Simulation summary

Formula; Space group; Case; Functional; Cell volume per atom [A^3/atom]
MgLaScO4; I4mm; at 4 GPa; PBE; 12.4